First-principles data

Crystal	Case	Method	out-of-plane translational kinetic energy of the GeCl group at time 14.89 fs [eV]	out-of-plane translational kinetic energy of the GeCl group at time 30.22 fs [eV]	out-of-plane translational kinetic energy of the GeCl group at time 47.61 fs [eV]	out-of-plane translational kinetic energy of the GeCl group at time 72.01 fs [eV]	out-of-plane translational kinetic energy of the GeCl group at time 95.86 fs [eV]	out-of-plane translational kinetic energy of the GeCl group at time 127.66 fs [eV]
H-terminated Si0.5Ge0.5(100)-(2×1), one H per dimer atom, with Cl replacing H at 6.5 nm⁻²	recoil ejection of GeCl from the surface, kick along the outward normal to the group GeCl as a whole, which has 3 Ge-Si bonds to the surface and whose Ge lies 2.09 Å below the highest atom, 1.22 nm² cell at 0 K, one trajectory after a recoil of 7.902 eV	r2SCAN molecular dynamics	6.98	5.11	3.33	2.31	1.75	1.22